Formula & Space group & System & Theory & Result \\
\hline
Hf₂Ir₉Sc & P4/mmm & neutral hafnium monovacancy (VHf), 24-atom cell & rMS-RPBEl & density of states within about 0.4 eV of the Fermi level 0.895 states/eV per atom \\
Ti6NiBi2 & P31m & neutral O interstitial, 27-atom cell & HSE & density of states within about 0.4 eV of the Fermi level 0.573 states/eV per atom \\
C₅Ti₂VZr₂ & R3̄m & silicon atom occupying a carbon lattice site (Si_C) (next to 3 Ti and 3 Zr), 1 in 20 & HSE & density of states within about 0.4 eV of the Fermi level 0.186 states/eV per atom \\
Al₂NpPd₅ & Fmmm & - & HSE & density of states within about 0.4 eV of the Fermi level 0.221 states/eV per atom; largest spin moment on one atom 3.682 μB \\
Al₆CaPt₄ & P6̄m2 & - & r²SCAN & density of states within about 0.4 eV of the Fermi level 0.349 states/eV per atom \\
Al₂Fe & P4/mmm & ruthenium atom occupying an iron lattice site (RuFe), 1 in 8 & r²SCAN & density of states within about 0.4 eV of the Fermi level 0.373 states/eV per atom; spin polarisation near the Fermi level -12.36 %; net spin moment of the cell 9.425 μB; largest spin moment on one atom 1.768 μB \\
TaZn₃ & P4/mmm & - & HSE & density of states within about 0.4 eV of the Fermi level 0.207 states/eV per atom \\
Cu₃Ga₂Mg & P6₃/mmc & - & HSE & density of states within about 0.4 eV of the Fermi level 0.238 states/eV per atom \\